{"compound": "La3AsPSe", "space_group": "#15", "method": "DFT-LDA", "remark": "doubtful: it includes the strain energy of another functional's geometry", "excess enthalpy over a mechanical mixture of Immm La3As2Se and Immm La3P2Se [meV atom⁻¹]": 1.241}